Calculated properties

Q: What does DFT-r2SCAN give for the V_C–H complex in tungsten carbide (P-6m2) (H adjacent to 6 W and 8 C)?
A: The d_min(H-W) is 2.24 Å, the d_min(H-C) is 2.83 Å and the off-centre distance of hydrogen from the closest ideal carbon site (vacated) is 0.00 Å.